DFT results

crystal; space group; case; method; remark; surface energy [J/m²]
KTlCl2 (potassium thallium chloride); R3m; (11-20) surface plane, 6.5 Å thick layer; r2SCAN+SOC; doubtful: it includes the strain energy of another functional's geometry; 0.20
ordered AgTe0.5S0.5(110) surface; Cmc21; 12.2 Å thick layer; r2SCAN meta-GGA; doubtful: it includes the strain energy of another functional's geometry; 0.40
SnSb3 (tin antimonide); R-3m; (0001) surface plane, 11.0 Å thick layer; r2SCAN meta-GGA; -; 0.24
Cs2PbCl2At2(100) surface; I4/mmm; 11.3 Å thick layer; DFT-LDA; doubtful: it includes the strain energy of another functional's geometry; 0.18
LaZnAsN(11-20) surface; P63mc; 4.0 Å thick layer; DFT (PBEsol); -; 0.78
intermetallic TiTaMo2(001) surface; Cmcm; 9.0 Å thick layer; EAM (force field); -; 1.93
HfIrGe (hafnium iridium germanide); Pnma; (100) surface plane, 12.9 Å thick layer; r2SCAN meta-GGA; -; 1.99
intermetallic IrRhIn2(110) surface; Fm-3m; 6.8 Å thick layer; r2SCAN meta-GGA; -; 1.25